DFT results

With HSE06, we obtain for BaOsF₆ (No. 166) a computed VBM–CBM gap of 2.18 eV.
With PBEsol, we obtain for InGaAl₃Sb₅ (No. 160) (-1.5% biaxial strain in the (0001) plane) an atomic volume of 29.6 A^3/atom.
Calculations on RbKCu₂C₄ (No. 115) (at 6 GPa) with LDA yield a direction-averaged hole mass m_h (harmonic mean) of 2.713 m_e.
With r2SCAN+D3(BJ), we obtain for C₉H₃BCl₄F₂N₂ (No. 2) (at 3 GPa) an average electron effective mass of 2.22 m_e.
Experimentally, HgS (P3221) has a band gap of 2.0 eV (red form). Calculations on α-mercury sulfide with B3LYP yield a computed direct band gap of 2.720 eV.
Calculations on 3R-LaCuO₂ with DD-r2SCANH+SOC yield a computed direct band gap of 4.542 eV.
Calculations on In₂SnTe (No. 31) with v2-sregTM yield a computed VBM–CBM gap of 0.00 eV.
Calculations on Sr₂MgH₆ (No. 164) (+1% uniaxial strain along [11-20]) with DD-PBE0 yield a computed direct band gap of 4.478 eV.
When CoSi (P213) is measured, the formation enthalpy is -24 kcal/mol (FeSi type). Calculations on FeSi-type cobalt monosilicide with MACE-MPA-0 (machine-learned potential) yield a formation energy of -0.61 eV per atom.
With MACE-MPA-0 (machine-learned potential), we obtain for VWMoMn (No. 215) a speed of sound (shear waves, polycrystal) of 2.945 km/s and a θ_D from elastic constants of 406.0 K.
Calculations on Cd₆S₂Se₃Te (No. 6) (+1.6% uniaxial strain along [001], other dimensions held) with PBEsol (remark: doubtful: the gap is so narrow that the bands may be inverted) yield a direction-averaged hole mass m_h (harmonic mean) of 0.147 m_e.
With BEEF-vdW, we obtain for Ge₆Se₅Te (No. 12) an atomic volume of 25.3 A^3/atom.
With LDA, we obtain for C₂H₁₀BN (No. 14) (at 1.5 GPa) (remark: doubtful) a direction-averaged hole mass m_h (harmonic mean) of 2.689 m_e.
With PBEsol, we obtain for Cu₃AuS₂ (No. 155) (+1.5% uniaxial strain along [0001]) an atomic volume of 18.4 A^3/atom.
Calculations on UPd₅Al₂ (No. 139) with LDA yield a computed VBM–CBM gap of 0.00 eV.
With HSE06, we obtain for barium aluminum tantalate (Ba₂AlTaO₆) (No. 225) a density of 7.632 g/cm3, a mean nearest-neighbour (NN) spacing of 2.145 Å, a unit-cell edge length a of 7.956 Å and an average Al-site bond length (6 nearest neighbors) of 1.974 Å.
Calculations on LiBSe2 (I-42d) (-1.5% uniaxial strain along [001]) with MS0 yield a direction-averaged hole mass m_h (harmonic mean) of 0.413 m_e, a median of the energy distribution of optical transitions of 6.759 eV, a strain-induced change in total energy of 0.510 meV per atom and a uniaxial normal stress (compression negative) of -0.593 GPa.
With OFR2, we obtain for NbMnPd₆ (No. 123) (at 10 GPa) a computed VBM–CBM gap of 0.00 eV.
Calculations on V₃CrC₄ (No. 123) with HSE06 yield a formation energy of -0.23 eV per atom.
Calculations on YGe₃ (No. 63) (at 8 GPa) with HSE06 yield a computed VBM–CBM gap of 0.00 eV.
Calculations on Ge₆TiTe₈ (No. 148) with r2SCAN+rVV10 yield an atomic volume of 30.7 A^3/atom.
With PET-OMat-S (machine-learned potential), we obtain for Ni₅TlAs (No. 123) a softest optical mode frequency at q = 0 (negative if unstable) of 83.68 cm^-1.
With SCAN, we obtain for Cr₄Al₃ (No. 139) (+1.6% biaxial strain in the (001) plane) a magnetization M of 0.00 μB/atom.
With r²SCAN, we obtain for Nb₂Cu (No. 140) a mean density of states in a window of roughly ±0.2 eV centred on E_F of 0.825 states/eV per atom.